Computed values

Formula & Space group & Case & Theory & Remark & Result \\
\hline
Cr8NbTa3 & P-4m2 & - & DFT (r2SCAN) & - & volume per atom 13.7 Å³/atom \\
SnNi6Hf & P4/mmm & - & DFT (PBEsol) & - & bulk elastic modulus 196 GPa \\
CuNi2Zr & P4/mmm & - & hybrid DFT (HSE06) & doubtful: it includes the strain energy of another functional's geometry & formation enthalpy -0.23 eV/atom \\
Al3BP3As & Pmm2 & ε_biax = +1.5% in the (001) plane & DD-RSH-CAM & - & calculated energy gap 1.58 eV \\
Cu2Hf & P6/mmm & ε_biax = +2.25% in the (0001) plane & DFT (r2SCAN) & - & relative change in the (0001) interplanar spacing -2.645 % \\
RhPSe & P213 & at 10 GPa & PET-OMat-S (machine-learned potential) & - & lowest optical-branch frequency at the BZ center (negative for an imaginary mode) 142.9 cm^-1 \\
Al2Sr3S6 & I4/mmm & - & DFT (r2SCAN) & - & volume per atom 23.3 Å³/atom \\
GeSiN2O & Cc & - & DFT (r2SCAN) & - & density 3.753 g/cm^3; average nearest-neighbor distance 1.692 angstrom; length of lattice vector a 9.126 angstrom; b lattice parameter 5.631 angstrom; lattice constant c 4.985 angstrom; β angle of the conventional unit cell 90.75 degrees \\